DFT results

[PBEsol] tetragonal CoRhTi4 (P4/mmm, no. 123), Co_Ti^{0} (next to 4 Co, 1 Rh and 9 Ti), supercell size: 24 atoms: avg. 1NN radial relaxation around the defect (+ outward, − inward) = -0.023 Å, maximum change in position of a host atom = 0.162 Å
[r2SCAN] YAg (Pm-3m), neutral Y vacancy, 32-atom cell: avg. 1NN radial relaxation around the defect (+ outward, − inward) = 0.147 Å, maximum change in position of a host atom = 0.169 Å
[r2SCAN] orthorhombic Mn3Rb2Se4 (Ibam, no. 72), V_Mn^{0} (site 1 of 2), supercell size: 36 atoms (remark: not the ground state): avg. 1NN radial relaxation around the defect (+ outward, − inward) = 0.138 Å, maximum change in position of a host atom = 0.258 Å
[r2SCAN] tetragonal MnTl2Cl2Br4 (I4/mmm, no. 139), V_Br^{0}, supercell size: 36 atoms: avg. 1NN radial relaxation around the defect (+ outward, − inward) = 0.012 Å, maximum change in position of a host atom = 0.484 Å
[r2SCAN] RbMnCl2Br (I4/mcm), neutral Mn vacancy, 40-atom cell: avg. 1NN radial relaxation around the defect (+ outward, − inward) = 0.162 Å, maximum change in position of a host atom = 0.362 Å
[r2SCAN] monoclinic In6N3PAs2 (Cm, no. 8), V_In^{0} (site 6 of 6), supercell size: 36 atoms: avg. 1NN radial relaxation around the defect (+ outward, − inward) = -0.101 Å, maximum change in position of a host atom = 0.856 Å
[r2SCAN] monoclinic Pd3Mg2As2 (C2/m, no. 12), As_Mg^{0}, supercell size: 28 atoms: avg. 1NN radial relaxation around the defect (+ outward, − inward) = 0.038 Å, maximum change in position of a host atom = 0.169 Å
[r2SCAN] monoclinic AlGaB2P4 (Cm, no. 8), P_Ga^{0}, supercell size: 32 atoms: avg. 1NN radial relaxation around the defect (+ outward, − inward) = 0.000 Å, maximum change in position of a host atom = 0.290 Å
[r2SCAN] tetragonal Au4Mg5Ge (P4/mmm, no. 123), V_Mg^{0} (site 3 of 3), supercell size: 40 atoms (remark: doubtful: the result may have an error that comes from the set-up or the analysis): avg. 1NN radial relaxation around the defect (+ outward, − inward) = -0.103 Å
[r2SCAN] orthorhombic Ga2Hf (Cmmm, no. 65), Hf_Ga^{0} (site 3 of 3), supercell size: 36 atoms: avg. 1NN radial relaxation around the defect (+ outward, − inward) = 0.018 Å, maximum change in position of a host atom = 0.122 Å
[r2SCAN] monoclinic Cu3TiO4 (P2/m, no. 10), V_Cu^{0} (site 3 of 3), supercell size: 32 atoms: avg. 1NN radial relaxation around the defect (+ outward, − inward) = 0.237 Å, maximum change in position of a host atom = 0.278 Å
[r2SCAN] monoclinic Ni2Co2GeSi3 (Pm, no. 6), V_Si^{0} (next to 4 Co, 2 Ge and 2 Ni), supercell size: 32 atoms: avg. 1NN radial relaxation around the defect (+ outward, − inward) = 0.031 Å, maximum change in position of a host atom = 0.131 Å
[r2SCAN] tetragonal Mo5Ta2Ti (I4/mmm, no. 139), V_Ta^{0}, supercell size: 32 atoms: avg. 1NN radial relaxation around the defect (+ outward, − inward) = -0.081 Å, maximum change in position of a host atom = 0.082 Å
[r2SCAN] cubic AgAuZrMg (F-43m, no. 216), Zr_Mg^{0}, supercell size: 32 atoms: avg. 1NN radial relaxation around the defect (+ outward, − inward) = -0.011 Å, maximum change in position of a host atom = 0.059 Å
[r2SCAN] monoclinic SnCa2GeSe4 (P2/m, no. 10), V_Se^{0} (next to 3 Ca, 2 Ge and 1 Sn), supercell size: 32 atoms: avg. 1NN radial relaxation around the defect (+ outward, − inward) = -0.035 Å, maximum change in position of a host atom = 0.629 Å
[r2SCAN] orthorhombic BiAg14Au (Amm2, no. 38), V_Ag^{0} (site 5 of 7), supercell size: 32 atoms: avg. 1NN radial relaxation around the defect (+ outward, − inward) = -0.029 Å, maximum change in position of a host atom = 0.069 Å